DFT results

compound, system, functional, remark, H-H distance in the transition state (breaking bond) [Å], magnitude of the transition state's imaginary frequency (rigid slab) [cm-1], net Bader charge on the adsorbate in the transition state [e], zero-point correction to the forward barrier [eV]
"H2* dissociation to 2 H* on NiSi(111) (Ni/Si termination, 6.9 Cl/nm² precoverage)", 1.16 nm² cell, rev-vdW-DF2, DFT didn't follow the whole path, 1.55, 616, -0.13, 0.01